[optB88-vdW//rev-vdW-DF2] CHCH2CH2C adsorbed on Ir(111) (remark: the same calculation in rev-vdW-DF2 missed its lab check): ΔE_form (ref. CH4(g) and H2(g)) = 2.88 eV
[HSE06 (relaxed in HSE06)] O-site N dopant in low-density a-InGaZnO4 (5.24 g/cc), O site originally coordinated by Ga (1.87 Å) and two In (2.11, 2.15 Å), E_F at the CBM, referenced to ½N2 and ½O2 (remark: a learned potential made the glass; not checked against measurements, and a related check on crystals missed; one site in one model): formation energy of the defect in the +1 charge state = 5.66 eV, formation energy of the defect in the 0 charge state = 4.64 eV, formation energy of the defect in the -1 charge state = 3.23 eV
[rev-vdW-DF2] CH3N bound to the silicon-terminated (10-11) face of hexagonal-phase MoSi2 (remark: this method missed its lab check): E_form (ref. CH4(g), NH3(g), H2(g)) = 0.16 eV
[DD-PBE0] interstitial oxygen in amorphous indium gallium zinc oxide (In:Ga:Zn = 2:1:3), at a site where it rests at charge 0 as a peroxide ion, with O bonded to Ga at 1.91 Å, In at 2.38 Å, and O bonded to Zn at 2.01 Å, Zn at 2.02 Å, Zn at 2.15 Å, Fermi level at the conduction band minimum, against ½O2 (remark: a learned potential made the glass; not checked against measurements, and a related check on crystals missed; one site in one model; includes a lasting rearrangement of the glass): formation energy of the defect in the -2 charge state = -1.29 eV
[rev-vdW-DF2] RuF adsorbed on Ru(0001) precovered with 23.6 B per nm², 1.02 nm² cell (remark: this method missed its lab check on clean surfaces; the layer has a lower arrangement that the search missed; the search may have missed a lower arrangement of the layer): formation energy, ΔE_form, using solid Ru, HF gas and H2 gas as references = -0.92 eV, shift in adsorption energy vs. the clean surface (positive if weaker) = -1.17 eV
[r²SCAN] interstitial H atom near the interface of SiO2 with GaN(1-100), 5.7 Å into the GaN from interface 1, bonded to 1 Ga + 1 N at charge +1, bonded to 3 Ga at charge -1, Fermi level at the VBM of GaN, against H2 molecules (remark: one site in one model; not checked against measurements): formation energy, charge state +1 = -0.07 eV, formation energy, charge state -1 = 4.27 eV
[DD-PBE0] N on O's site in amorphous In-Ga-Zn oxide (In:Ga:Zn = 2:3:1), at an O site originally bonded to Ga at 1.83 Å, In at 2.01 Å, In at 2.33 Å, Fermi level at the conduction band minimum, against ½N2 and ½O2 (remark: a learned potential made the glass; not checked against measurements, and a related check on crystals missed; a single hole may be bound too weakly; one site in one model): formation energy of the defect in the 0 charge state = 4.50 eV
[rev-vdW-DF2] CHC(O)CFO adsorbed on Cu(111) (remark: this method missed its lab check): formation energy referenced to gas-phase CH4, H2O, HF and H2 = 5.66 eV
[RPBE//rev-vdW-DF2] Rh(PF3)4 adsorbed on Rh(111) (remark: the same calculation in rev-vdW-DF2 missed its lab check; some starts fell apart, so it may be short-lived): ΔE_f [Rh(s), HF(g), PH3(g), H2(g) reference] = -4.98 eV
[r²SCAN+rVV10//rev-vdW-DF2] CH3CHCH3* on Si-terminated C54-TiSi2(111) (remark: the same calculation in rev-vdW-DF2 missed its lab check): ΔE_form (ref. CH4(g) and H2(g)) = 1.59 eV
[RPBE//rev-vdW-DF2] Mo(c-CCHCHCHCH)(CO)2(NO) adsorbate on the (321) facet of Mo (remark: the same calculation in rev-vdW-DF2 missed its lab check): formation energy E_f with respect to solid molybdenum and gaseous CH4, H2O, NH3 and H2 = 9.51 eV
[optB88-vdW//rev-vdW-DF2] Ir(cyclo[CCHCHCHCH])(C2H4)2 adsorbed on Al/Ir-terminated IrAl(110) (remark: the same calculation in rev-vdW-DF2 missed its lab check): formation energy, ΔE_form, using solid Ir, CH4 gas and H2 gas as references = 8.86 eV
[r²SCAN] O vacancy near the interface in HfO2/SiO2/Si(110), 1.5 Å into the amorphous HfO2 from interface 2, the first interface of SiO2 with HfO2, at a site bonded to 3 Hf, Fermi level at the VBM of Si, against O2 molecules (remark: one site in one model; a lower structure may be missing; not checked against measurements): formation energy, charge state +2 = 5.65 eV
[HSE06 (relaxed in HSE06)] an interstitial O2 molecule in amorphous In-Ga oxide (In:Ga = 1:2), at a site beside a void where it rests at charge 0 as a triplet O2 molecule, with O bonded to In at 2.61 Å, and O bonded to no metal, Fermi level at the conduction band minimum, against O2 gas (remark: a learned potential made the glass; not checked against measurements, and a related check on crystals missed; without dispersion; one site in one model): formation energy of the defect in the 0 charge state = 0.98 eV, formation energy of the defect in the -1 charge state = 0.19 eV, formation energy of the defect in the -2 charge state = -0.43 eV
[HISS] an O vacancy near the interface of orthorhombic Hf0.5Zr0.5O2(100) on amorphous Al2O3, 0.0 Å into the amorphous Al2O3 from interface 1, at a site bonded to 2 Al + 1 Hf + 1 Zr, Fermi level at the VBM of orthorhombic Hf0.5Zr0.5O2, against O2 molecules (remark: one site in one model; a lower structure may be missing; not checked against measurements): formation energy, charge state +2 = -3.40 eV
[HISS] self-trapped holes (a peroxide at charge +2) in amorphous In-Ga oxide (In:Ga = 2:1), on atoms within a few Å of an O site at the top of the valence band, originally bonded to Ga at 1.86 Å, Ga at 1.87 Å, In at 2.15 Å, Fermi level at the conduction band minimum, against the perfect film (remark: a learned potential made the glass; not checked against measurements, and a related check on crystals missed; one site in one model): formation energy of the defect in the +2 charge state = 3.44 eV
[RPBE//rev-vdW-DF2] acac adsorbed on Si-terminated IrSi(011) (axes b < a < c), acac: acetylacetonate (remark: the same calculation in rev-vdW-DF2 missed its lab check): E_form (ref. CH4(g), H2O(g), H2(g)) = 5.89 eV
[r²SCAN+rVV10//rev-vdW-DF2] CH3CH(CH3)N adsorbed on the (010) surface of NiSi with mixed Ni/Si termination (lattice parameters b < a < c) (remark: the same calculation in rev-vdW-DF2 missed its lab check): E_form (ref. CH4(g), NH3(g), H2(g)) = 1.05 eV
[DD-PBE0] F dopant at the O site of amorphous Ga-Zn-O with cation ratio Ga:Zn = 5:1, O site with O–Ga bonds of 1.81, 1.87 and 1.96 Å before defect formation, ε_F at the CBM, μ = ½E(F2) and ½E(O2) (remark: a learned potential made the glass; not checked against measurements; one site in one model): formation energy of the defect in the +1 charge state = 0.37 eV
[rev-vdW-DF2] AlClF(ads) on RhAl(110) with Al/Rh termination (remark: this method missed its lab check): ΔE_f [Al(s), HCl(g), HF(g), H2(g) reference] = -4.14 eV
[r²SCAN] interstitial H near the interface of amorphous HfO2 on amorphous InGa3Zn2O8, 4.9 Å into the amorphous InGa3Zn2O8 from interface 1, bonded to 1 O at charge +1, bonded to 1 Ga + 1 Zn at charge -1, Fermi level at the VBM of amorphous InGa3Zn2O8, against H2 molecules (remark: one site in one model; its depth differs with its charge; not checked against measurements): formation energy, charge state +1 = -2.56 eV
[HSE] interstitial F in amorphous In-Zn oxide (In:Zn = 5:1), at a site where it rests at charge -1 as a fluoride ion, with F bonded to Zn at 1.94 Å, In at 2.15 Å, Fermi level at the conduction band minimum, against ½F2 (remark: a learned potential made the glass; not checked against measurements; one site in one model): formation energy of the defect in the -1 charge state = -2.79 eV
[rev-vdW-DF2] atomic H adsorbed on Al-terminated θ-CuAl2(001) precovered with 10.9 O per nm², 1.46 nm² surface supercell (remark: this method missed its lab check on clean surfaces; the surface itself rearranges; the layer has a lower arrangement that the search missed; may include a further rebuilding of the surface): E_form (ref. H2(g)) = -0.31 eV, shift in adsorption energy vs. the clean surface (positive if weaker) = -0.21 eV
[RPBE//rev-vdW-DF2] CH3CH2CHC(ads) on Al3Sc(111) with Al/Sc termination (remark: the same calculation in rev-vdW-DF2 missed its lab check): ΔE_form (ref. CH4(g) and H2(g)) = 4.33 eV